DFT results

We ran HSE06 on a substitutional Cl impurity at the P site (Cl_P) in ordered InAs0.25P0.75 [P-43m, No. 215] (alloy with an ordered atomic arrangement) and found that its transition level above valence band (+2/0) is 1.07 eV and its transition level below conduction band (+2/0) is 0.08 eV.

We ran rev-vdW-DF2 on free-standing single layer of 1T-SnS2 with one adsorbed bismuth atom (remark: depends on the cell's size; such values missed their lab check) and found that its transition level above valence band (0/-1) is 1.85 eV, its transition level below conduction band (0/-1) is -0.37 eV and its transition level relative to the vacuum level (0/-1) is -5.09 eV.

When an interstitial Zn atom in organosilicate glass (SiCOH) with a single methyl group per Si (mean over the most stable site of each cell) is calculated with DD-PBE0 on r2SCAN geometries (remark: not checked against measurements; the glass is a bond-switching model), the transition level above valence band (+2/0) is 4.15 eV.

When interstitial vanadium inside the layer in free-standing monolayer 2H-MoSe2 is calculated with HSE06 (remark: such values missed their lab check), the transition level above valence band (+1/0) is 0.97 eV, the transition level below conduction band (+1/0) is 1.00 eV and the transition level relative to the vacuum level (+1/0) is -4.75 eV.

When a substitutional Ga impurity at the Mo site (Ga_Mo) in 2H-molybdenum disulphide is calculated with HSE06 (remark: not checked against measurements), the transition level above valence band (0/-1) is 0.43 eV and the transition level below conduction band (0/-1) is 1.02 eV.

We ran DD-RSH-CAM on interstitial Au (Au_i) in zinc-blende Ge0.5Si0.5 (remark: a lower state may be missing; spin-orbit coupling matters here, and is left out; a less sure level; less sure for a partly filled d or f shell; this method missed its lab check) and found that its transition level above valence band (+1/0) is 0.68 eV and its transition level below conduction band (+1/0) is 0.33 eV.

When a substitutional As impurity at the Al site (As_Al) in α-aluminium fluoride is calculated with G₀W₀@r2SCAN + r2SCAN relaxation energies (remark: an unsure finite-size correction; the host's gap may be too narrow; not converged with the cell's size; not checked against measurements), the transition level above valence band (+2/0) is 5.48 eV and the transition level above valence band (-2/-3) is 11.97 eV.

We ran DD-PBE0 on r2SCAN geometries on interstitial Mg in amorphous SiO2 (mean over the most stable site of each cell) (remark: not checked against measurements; a learned potential made the glass) and found that its transition level above valence band (+2/0) is 6.33 eV.

We ran DD-RSH-CAM on Re on Hf's site in HfO2 [Pca21] (remark: spin-orbit coupling matters here, and is left out; less sure for a partly filled d or f shell; a charge may not be stable) and found that its transition level above valence band (-1/-2) is 5.71 eV, its transition level below conduction band (-1/-2) is 1.39 eV, its transition level above valence band (-2/-3) is 5.73 eV and its transition level below conduction band (-2/-3) is 1.37 eV.

We ran G₀W₀@r2SCAN + r2SCAN relaxation energies on interstitial Ar in 3C-SiC [F-43m] (remark: the carriers may be the host's own; a lower state may be missing; not converged with the cell's size; not checked against measurements) and found that its transition level above valence band (+2/+1) is 1.53 eV and its transition level above valence band (+1/0) is 2.23 eV.

We ran r2SCAN with HSE06 band edges on a substitutional Ru impurity at the Zr site (Ru_Zr) in zirconium dioxide [Pca21, No. 29] (remark: less sure for a partly filled d or f shell; the host's gap may be too narrow) and found that its transition level above valence band (+2/+1) is 0.96 eV, its transition level below conduction band (+2/+1) is 4.53 eV, its transition level above valence band (+1/0) is 2.21 eV, its transition level below conduction band (+1/0) is 3.29 eV, its transition level above valence band (0/-1) is 2.86 eV and its transition level below conduction band (0/-1) is 2.63 eV.

When an extra Ga atom in hydrogenated amorphous silicon nitride (SiN:H) with 20% H (mean over cells' lowest sites) is calculated with r2SCAN+rVV10 on r2SCAN geometries (remark: not checked against measurements; the glass is a bond-switching model; the guest binds to a flaw of the glass in some cells), the transition level above valence band (+3/+1) is 0.29 eV and the transition level above valence band (+1/0) is 2.42 eV.